Cu3Au-type PdCu3, +0.8% biaxial strain in the (001) plane
functional: WC
remark: doubtful
average Fermi velocity: 6.948 10⁵ m/s

NbMo in Pm-3m, cubic
functional: MS2
remark: doubtful
average Fermi velocity: 8.498 10⁵ m/s

L12 YIn3, at 2 GPa
functional: DFT-LDA
remark: doubtful
average Fermi velocity: 7.115 10⁵ m/s

AuLi in P63/mmc
functional: WC
remark: doubtful
average Fermi velocity: 7.915 10⁵ m/s

NbTaMo2 in Cmmm, orthorhombic
functional: DFT-LDA
remark: doubtful
average Fermi velocity: 6.296 10⁵ m/s

ZnGa2 in Fm-3m, cubic
functional: GGA-PBE
remark: doubtful
average Fermi velocity: 13.23 10⁵ m/s

hcp Hf in P63/mmc, hexagonal, +1.5% shear strain between [0001] and [11-20]
functional: r²SCAN
remark: doubtful
average Fermi velocity: 4.251 10⁵ m/s

B2 TiOs
functional: revPBE
remark: doubtful
average Fermi velocity: 6.838 10⁵ m/s

Ti2CuGa in P4/mmm, tetragonal, on the lattice of Ti2CuAl
functional: GGA-PBEsol
remark: doubtful
average Fermi velocity: 2.731 10⁵ m/s

NiCuAl2 in R3m, rhombohedral
functional: TPSS
remark: doubtful
average Fermi velocity: 5.067 10⁵ m/s

hcp Mg in P63/mmc, hexagonal
functional: GGA-PBE
remark: doubtful
average Fermi velocity: 9.210 10⁵ m/s

LaMg3 in Fm-3m, cubic
functional: SCAN
remark: doubtful
average Fermi velocity: 5.964 10⁵ m/s